Calculated properties

Task: estimate the r2SCAN meta-GGA result for RhGaNa2O4 in P2/m.
Answer: per-atom electron population of the occupied Ga(4s) states 0.6, mean energy of the filled gallium 4s states measured from the valence band edge -6.50 eV, per-atom electron population of the occupied Ga(4p) states 0.7, mean energy of the filled gallium 4p states measured from the valence band edge -5.06 eV, per-atom electron population of the occupied Rh(4d) states 7.4 and mean energy of the filled rhodium 4d states measured from the valence band edge -2.17 eV

Task: estimate the r2SCAN meta-GGA result for Co3Zr4Si in Pm.
Answer: Si-site V_zz 2.59 ×10²¹ V/m² and EFG asymmetry parameter η at the Si site 0.35

Q: What does r2SCAN meta-GGA give for LiBa3Tc2O9 in P-3m1?
A: The PDOS(E_F) of barium 5d orbitals per eV per atom of Ba is 0.049, the PDOS(E_F) of technetium 4d orbitals per eV per atom of Tc is 0.90 and the PDOS(E_F) of oxygen 2p orbitals per eV per atom of O is 0.14.

Task: estimate the r2SCAN meta-GGA result for AuSr2GeSi2 in Fmmm.
Answer: ⟨ε_2^inter⟩ (800–2500 nm) 15

Task: estimate the r2SCAN+U result for CoTiRuO6 in P-31c.
Answer: O-site V_zz 4.55 ×10²¹ V/m², EFG asymmetry parameter η at the O site 0.17, abs(C_Q) for O 2.82 MHz and highest O NQR frequency 0.841 MHz

Q: What does r2SCAN meta-GGA give for SrSc2Si3O10 in P21/m?
A: The stiffness matrix element C11 is 214 GPa, the stiffness matrix element C12 is 76.6 GPa, the stiffness matrix element C13 is 77.4 GPa, the stiffness matrix element C22 is 171 GPa, the stiffness matrix element C23 is 68.0 GPa and the stiffness matrix element C33 is 234 GPa.

Q: What does r2SCAN meta-GGA give for CoCr3As4 in P2/m?
A: The per-atom electron population of the occupied Cr(3d) states is 5.0, the centroid of the occupied Cr 3d PDOS (E_F = 0) is -2.32 eV, the per-atom electron population of the occupied Co(3d) states is 7.9, the centroid of the occupied Co 3d PDOS (E_F = 0) is -1.82 eV, the per-atom electron population of the occupied As(4s) states is 1.6 and the centroid of the occupied As 4s PDOS (E_F = 0) is -11.39 eV.

Task: estimate the r2SCAN meta-GGA result for Pt3Rh2Ru4 in C2/m.
Answer: 450 nm reflectance 77 %, 550 nm reflectance 79 %, 633 nm reflectance 79 % and 650 nm reflectance 80 %

Task: estimate the r2SCAN+U+rVV10 result for Tl2Cu2MnBr6 in C2/m.
Answer: hole mass along the b-axis 1.1 m_e, hole effective mass at 6° from the a axis 2.8 m_e and hole effective mass at 6 degrees from the direction perpendicular to the ab plane 14 m_e

Task: estimate the r2SCAN meta-GGA result for Y6CO2N2 in C2/m.
Answer: DOS(E_F) 0.25 per eV per atom

Task: estimate the HSE06 hybrid DFT result for ZnCa2P2 in P63/mmc.
Answer: computed bandgap 1.2 eV

Q: What does r2SCAN meta-GGA give for tin-119 Mössbauer spectra of Sn5AgCa2 in I-42m?
A: The ⟨δ⟩ relative to CaSnO3 or SnO2 is 2.45 mm/s.